Computed values

MgO [Fm-3m], Zn on Mg's site, net spin 1 μB at charge +1 and 0 μB at charge 0
functional: r²SCAN + one-dimensional multiphonon theory with HSE06 coupling
remark: one charge would lose its carrier to a band; from an extrapolated curve; such values missed their lab check badly, and real capture can be far faster
hole-capture cross section of the 0 charge state at 300 K, direct multiphonon process: 1.3e-20 cm²

acetylacetonate adsorbed on Rh(100), 1.82 nm² cell, acac: acetylacetonate
functional: r²SCAN+rVV10//rev-vdW-DF2
remark: not checked against measurements
coverage-dependent average formation energy per adsorbate, θ = 0.6 nm⁻², relative to CH₄, H₂O and H₂ in the gas phase: 4.00 eV
coverage-dependent average formation energy per adsorbate, θ = 1.1 nm⁻², relative to CH₄, H₂O and H₂ in the gas phase: 3.91 eV
coverage-dependent average formation energy per adsorbate, θ = 1.7 nm⁻², relative to CH₄, H₂O and H₂ in the gas phase: 3.91 eV
coverage-dependent average formation energy per adsorbate, θ = 2.2 nm⁻², relative to CH₄, H₂O and H₂ in the gas phase: 3.96 eV
coverage-dependent average formation energy per adsorbate, θ = 2.8 nm⁻², relative to CH₄, H₂O and H₂ in the gas phase: 4.32 eV
coverage-dependent average formation energy per adsorbate, θ = 3.3 nm⁻², relative to CH₄, H₂O and H₂ in the gas phase: 4.57 eV

O vacancy with added H near the amorphous HfO₂/amorphous Al₂O₃ interface, 0.1 Å into the amorphous Al2O3 from interface 1
functional: HSE06
remark: one site in one model; one charge is only metastable; the glass itself may hold the carrier; this method missed its lab check
thermodynamic charge-state transition energy (+1/0) measured from the valence band top of amorphous HfO₂: 5.66 eV

(001)-oriented polar orthorhombic ZrO₂ (space group Pca2_1) between short-circuited titanium-terminated TiN(111) electrodes, 8 cation planes thick, rock-salt TiN strained to fit the film, abrupt single-domain model, polarization counted from cubic fluorite, with 1 O added for each outermost cation at its top interface, polarized toward the top interface
functional: RPBE on r²SCAN+rVV10 geometries
remark: not checked against measurements
internal electric field along the film normal (positive along the polarization): 1.2 MV/cm

interstitial O₂ molecule in amorphous In-Ga-Zn oxide (In:Ga:Zn = 2:1:3), at a site beside a void where it rests at charge 0 as a triplet O2 molecule, with O bonded to no metal, and O bonded to Zn at 2.39 Å
functional: HSE06
remark: a learned potential made the glass; not checked against measurements, and a related check on crystals missed; one site in one model; includes a lasting rearrangement of the glass
E_CBM - E(0/2−): 0.75 eV
E_CBM - E(0/1−): 0.79 eV
E_CBM - E(1−/2−): 0.72 eV

a bilayer of α-In2Se3-type Al2Se3 (fourfold side down) on α-In2Se3-type Al2Se3 (fourfold side up) sliding from AcBbA BcCaB to AcBbA CaAbC stacking, sites lettered from the bottom, anions in capitals
functional: LDA
remark: the same calculation in r2SCAN+rVV10 missed its lab check
shear domain wall thickness in the FK model: 4.84 nm

indium gallium oxide (amorphous, 2 In per 1 Ga), O atom (bonded to 2 In and 2 Ga; 2.64 Å from the defect) at an O vacancy (charge +2; the missing O was bonded to 2 In and 2 Ga; nearest metals In at 2.1 Å, Ga at 2.2 Å, In at 2.2 Å, Ga at 2.5 Å and Ga at 3.7 Å)
functional: r2SCAN
remark: not checked against measurements; a learned potential made the glass; without the cell's charged background, about 0.2 eV higher per unit of positive charge; with the core hole its sign may differ
initial-state contribution to the O 1s binding energy shift from the average over O atoms in the defect-free film: 0.36 eV
O 1s binding energy shift in the initial-state approximation, relative to the same atom without the defect: 0.43 eV

wurtzite-structure Al₀.₇₅Sc₀.₂₅N containing 2.08 at.% zinc and 2.08 at.% zirconium relative to total cations, stress-free, one quasi-random Al34Sc12ZrZnN48 cell, lowest unconstrained path found for polarization reversal in 48 formula units
functional: r2SCAN
remark: not checked against measurements
activation barrier for ferroelectric switching: 70.7 meV per formula unit